DFT results

DFT (r2SCAN) run on AcOsSi₃ [I4mm] finished: formation enthalpy = -0.58 eV atom⁻¹
a calculation of effective masses (r²SCAN on HSE06's structure, without spin-orbit coupling) run on monoclinic ZnWO₄ finished: hole effective mass in the lightest direction = 1.66 mₑ, highest hole effective mass in any crystal direction = 3.84 mₑ, splitting between the top two valence bands at the VBM = 0.19 eV, minimum CB to CB+1 separation ΔE_min around the CBM = 0.67 eV, minimum VB1–VB2 splitting over states near the VBM = 0.04 eV
r²SCAN+rVV10 run on Rb₂AuIrBr₆ [Fm-3m] finished: net magnetic moment μ = 0.00 Bohr magnetons per atom
r²SCAN, for the best-conducting or the mean polarisation run on Na₃RhSi [P4/nmm] finished: energy ħω_pl of the lowest plasma resonance (highest-conductivity or mean polarisation) = 6.96 eV
hybrid DFT (HSE06) run on TiRuTe [F-43m] finished: computed band gap = 1.67 eV
DFT (r2SCAN) run on NaAsF6 [C2] finished: formation enthalpy = -2.53 eV atom⁻¹
DFT (r2SCAN) run on Li₇B₂ [Cmmm] finished: net magnetic moment μ = 0.00 Bohr magnetons per atom
an independent-particle absorption spectrum (r²SCAN, shifted to HSE06's gap) run on Ta2Ni3Se8 [Pbam] (remark: by direct transitions alone, 0.35 eV above the indirect gap) finished: threshold energy hν for an absorption coefficient of 1 per micron = 1.20 eV
phonons alone in PBEsol, at 300 K run on Y₃GaBr₃ [Pm-3m] finished: 300 K mean free path of conduction electrons = 14.5 nm
a learned potential, which relaxed it where DFT didn't run on Rh₂H₃ [P4/nmm] finished: volume after relaxation with a machine-learning potential only = 7.26 A^3/atom, ΔE_f (MLIP-only relaxation) = 0.153 eV atom⁻¹, E_hull (ML potential only, no DFT relaxation) = 161 meV atom⁻¹
DFT (r2SCAN) run on PdAl [P213] finished: spectral bandwidth of optical hyperbolicity = 0.00 eV, C* value in CIELAB colour space = 12, lightness L* = 75, CIE a* = 11, b* = 4, smallest principal value of ħω_p = 4.24 eV
r²SCAN, of the electrons alone, at long wavelengths run on Au₃ScBr₆ [P312] finished: refractive index = 2.119, birefringence = 0.343
a learned potential, harmonic, on a structure that the potential relaxed and DFT didn't run on MgNbGe [Pnma], element: Ge finished: lowest zone-center optical phonon frequency (MLIP, imaginary shown as negative) = 99 cm^-1, maximum phonon frequency at Γ from a machine-learned interatomic potential (no NAC) = 362 cm^-1, minimum phonon frequency over cell-doubling q-points with a machine-learned interatomic potential (negative values denote imaginary frequencies) = 56 cm^-1, most negative phonon frequency (MLIP, 0 if no imaginary modes) = 0 cm^-1, upper limit of the phonon spectrum predicted by an ML potential = 362 cm^-1, MLIP-predicted mean phonon wavenumber = 207 cm^-1
r²SCAN+rVV10 run on LiGeBr3 [R3c] finished: volumetric mass density = 3.84 g/cm3, energy above the convex hull of competing phases = 17 meV atom⁻¹, cohesive energy per atom = 3.04 eV atom⁻¹
hybrid DFT (HSE06) run on LuOAt [C2/m] finished: computed lowest direct bandgap = 3.25 eV
DFT (PBEsol) run on Li3Tc2Si4 [P-3m1] finished: volumetric mass density = 4.55 g/cm3, density of states at the Fermi level = 0.52 per eV per atom
DFT (r2SCAN) run on LiNiSn2 [P-3m1] finished: formation enthalpy = -0.20 eV atom⁻¹
r²SCAN+rVV10 run on RaTl2Bi2Se2 [R-3m] finished: volume = 35.1 A^3/atom
r²SCAN+rVV10 run on NiTe2 [C2/c], no spin finished: formation enthalpy = -0.03 eV atom⁻¹; vs measured: NiTe2 (P-3m1): formation enthalpy = -21 kcal/mol (298 K)
DFT (r2SCAN) run on LiAg [Pnma] finished: formation enthalpy = -0.17 eV atom⁻¹
DFT (PBEsol) run on InVO4 [I41/amd] finished: computed lowest direct bandgap = 2.57 eV
DFT (r2SCAN) run on Ba₃CaTi₄O₁₂ [Amm2] finished: formation enthalpy = -3.40 eV atom⁻¹
r²SCAN+rVV10 run on Li₂Ge₃ON₄ [Pca2₁] finished: net magnetic moment μ = 0.00 Bohr magnetons per atom
r²SCAN, from the optical spectrum run on ThTe₄ [I4/mmm] finished: intraband plasma frequency = 5.95 eV
r²SCAN with independent particles and HSE06's gap, where absorption reaches 1 per μm run on SrTiN₂ [I-42d] finished: threshold energy hν for an absorption coefficient of 1 per micron = 3.69 eV
hybrid DFT (HSE06) run on CaTiN₂ [P4/nmm] finished: computed band gap = 1.93 eV
hybrid DFT (HSE06) run on SnS [Ama2] finished: computed band gap = 0.69 eV; vs measured: SnS (herzenbergite, Pnma): band gap = 1.1 eV (indirect)
DFT (r2SCAN) run on Ca₂CoSi₂O₇ [P-42₁m] finished: computed band gap = 2.55 eV
DFT (r2SCAN) run on OsSeS [Pmn2₁] finished: formation enthalpy = -0.35 eV atom⁻¹
DFT (r2SCAN) run on zircon-type HfSiO₄ finished: volumetric mass density = 6.95 g/cm3, energy above the convex hull of competing phases = -40 meV atom⁻¹, cohesive energy per atom = 7.18 eV atom⁻¹; vs measured: density = 6.97 g/cm³ (zircon type (hafnon), synthetic)
r²SCAN, from the optical spectrum run on Mg2Pd [Pnma] finished: intraband plasma frequency = 6.46 eV
DFT (r2SCAN) run on CeOsPN [P4/nmm] finished: volumetric mass density = 9.93 g/cm3, cohesive energy per atom = 6.25 eV atom⁻¹, density of states at the Fermi level = 0.386 per eV per atom